DFT results

crystal  symmetry  method  ΔH_f [eV atom⁻¹]  experiment
Ba₂SrBN₃  No. 123  r2SCAN  -1.03  -
PdAsSe  No. 198  r2SCAN  -0.38  -
FeOF  Pmn21  r2SCAN+U  -2.11  -
V₃S₂  No. 139  r2SCAN+rVV10  -0.86  -
PdSe  No. 84  r2SCAN  -0.39  -
Co(SO₄)F  No. 2  r2SCAN+U  -1.54  -
NbS₂F₂  No. 2  r2SCAN+rVV10  -2.07  -
1T-ZrS₂  -  r2SCAN+rVV10  -1.80  formation enthalpy = -577.4 kJ/mol (hexagonal, 298 K)
Na3OsH7  P42/mnm  r2SCAN  -0.35  -
Ga2IrO6  Pnnm  r2SCAN  -1.36  -
L12 NbRu₃  No. 221  r2SCAN  -0.15  -
ZnGa₂Se₃S  No. 1  r2SCAN  -0.80  -
Rb₂LiPO₄  No. 36  r2SCAN  -2.46  -
Cs₂CoSe₂  No. 72  r2SCAN+rVV10  -1.02  -
Ba₂Hf₇O₁₆  No. 148  r2SCAN  -3.70  -
BiSb₃Se₆  No. 11  r2SCAN+rVV10  -0.30  -
Sr₂OI₂  No. 72  r2SCAN+rVV10  -2.43  -
Ba₂NbO(PO₄)₂F  No. 4  r2SCAN  -3.06  -
CuCoAlSe₄  No. 91  r2SCAN  -0.54  -
KFe₂S₃  No. 63  r2SCAN  -0.91  -
BiInS₃  No. 11  r2SCAN+rVV10  -0.59  -
Ba₂OBr₂  No. 72  r2SCAN+rVV10  -2.75  -
NaZnP  P4/nmm  r2SCAN  -0.53  -
Ba₂SiO₄  No. 62  r2SCAN  -3.16  formation enthalpy = -2287.8 kJ/mol (298 K)